Simulation summary

Compound	Space group	Functional	Result
Fe2Cs3Br9	P6_3/mmc, No. 194	HSE	max abs(m) in Fe atomic spheres 4.03 μ_B; max abs(m) in Br atomic spheres 0.14 μ_B
MnOF	C2/m, No. 12	HSE	max abs(m) in Mn atomic spheres 3.35 μ_B
CuNi3O6	Cmmm	HSE	max abs(m) in Ni atomic spheres 0.82 μ_B; max abs(m) in Cu atomic spheres 0.14 μ_B
Ta4PdS8	P6_3/mmc, No. 194	HSE	max abs(m) in Pd atomic spheres 0.73 μ_B; max abs(m) in Ta atomic spheres 0.15 μ_B